DFT results

Sn₂Pb₅Se₇ (C2/m), N replacing Se (N_Se) (site 4 of 4), 1/14 substitution | r2SCAN+rVV10+SOC (remark: doubtful: it includes the strain energy of another functional's geometry) | substitution energy: 3.4 eV
In₅Y₄La (P4/mmm), Hf replacing Y (Hf_Y) (site 1 of 2), 1/16 substitution | r2SCAN | substitution energy: 1.4 eV
AlB2-type vanadium diboride, La replacing vanadium (La_V), 1/8 substitution | r2SCAN (remark: doubtful) | substitution energy: 6.5 eV
Zn₄Cd₄Se₇Te (P3m1), Ag replacing Cd (Ag_Cd) (site 3 of 4), 1/12 substitution | PBEsol | substitution energy: 0.7 eV
rock-salt scandium monosulfide (Fm-3m), Hf replacing Sc (Hf_Sc), 1/16 substitution | PET-MAD-S 1.6 (machine-learned potential) | substitution energy: 1.5 eV
H4CdCN2OCl2 (P-1), Se substituting for Cl (2-fold site), 1 in 8 | r2SCAN+D3(BJ) | substitution energy: 2.9 eV
Au₂LaGe₂ (I4/mmm), Ni replacing Au (Ni_Au), 1/10 substitution | MACE-MPA-0 (machine-learned potential) | substitution energy: -0.2 eV
trirutile-type Bi₂MgO₆, Ga replacing Mg (Ga_Mg), 1/4 substitution | r2SCAN+rVV10 | substitution energy: 1.1 eV
tetradymite-type Sb₂SeTe₂, Ca replacing Sb (Ca_Sb), 1/14 substitution | mBEEF (remark: doubtful: it includes the strain energy of another functional's geometry) | substitution energy: -3.1 eV
PdIrLaAs₂ (P4/nmm), Sn replacing As (Sn_As) (5-fold site), 1/16 substitution | optB88-vdW (remark: doubtful: it includes the strain energy of another functional's geometry) | substitution energy: 0.6 eV
Sn₃Ge₄Si₅ (Pm), B replacing Si (B_Si) (site 3 of 5), 1/10 substitution | r2SCAN+rVV10 | substitution energy: 1.1 eV
Hf₃Sc₅N₈ (R-3m), O replacing N (O_N) (next to 3 Hf and 3 Sc), 1/16 substitution | PBEsol | substitution energy: -1.6 eV
Sc4Hf3TaN8 (R-3m), Mo substituting for Hf, 1 in 6 | r2SCAN+SOC (remark: doubtful: it includes the strain energy of another functional's geometry) | substitution energy: 2.9 eV
Mg₂Ge₂PAs₃ (C2), Sn replacing Ge (Sn_Ge), 1/8 substitution | SCAN+rVV10 (remark: doubtful: it includes the strain energy of another functional's geometry) | substitution energy: 0.0 eV
akimotoite (magnesium metasilicate), Ca replacing Mg (Ca_Mg), 1/8 substitution | PET-OMat-S (machine-learned potential) | substitution energy: 0.2 eV
monocalcium aluminate (CaAl₂O₄) (P2₁/m), Ni replacing Ca (Ni_Ca), 1/4 substitution | HSE06 | substitution energy: 4.6 eV
rock-salt HfC (Fm-3m), Ni substituting for Hf, 1 in 16 | PET-OMat-S (machine-learned potential) | substitution energy: 5.7 eV
ZrSn3Se8 (P2/m), Al substituting for Sn (site 1 of 2), 1 in 9 | HSE06+D3(BJ) (remark: doubtful: it includes the strain energy of another functional's geometry) | substitution energy: -0.3 eV
TiAl2 (Cmmm), Sb substituting for Al (site 1 of 3), 1 in 24 | LDA (remark: doubtful: it includes the strain energy of another functional's geometry) | substitution energy: 1.0 eV
vacancy-ordered double perovskite rubidium hexachloroplatinate (Fm-3m), Cs replacing Rb (Cs_Rb), 1/8 substitution | r2SCAN+D3(BJ) (remark: doubtful: it includes the strain energy of another functional's geometry) | substitution energy: -0.1 eV
Si2C (I-4m2), Bi substituting for Si (next to 4 C), 1 in 20 | HSE06 | substitution energy: 4.5 eV
barium oxide (BaO) (P4₂/mnm), Sr replacing Ba (Sr_Ba), 1/16 substitution | r2SCAN | substitution energy: -0.2 eV
Ge3Si (R3m), P substituting for Ge (site 1 of 6), 1 in 24 | SevenNet-0 (machine-learned potential) | substitution energy: 0.0 eV
Ag₂La₂O₅ (C2/m), Zn replacing Ag (Zn_Ag), 1/8 substitution | HSE06 (remark: doubtful: it includes the strain energy of another functional's geometry) | substitution energy: -2.8 eV